Calculated properties

Q: What does BEEF-vdW give for neutral antisite Zn on the Si sublattice (Zn_Si) (site 2 of 3) in monoclinic Ru6ZnSi5 (C2/m) (vs. pure elements, 24 atoms/cell) (remark: doubtful: it includes the strain energy of another functional's geometry)?
A: The defect formation enthalpy ΔH_f is 1.25 eV.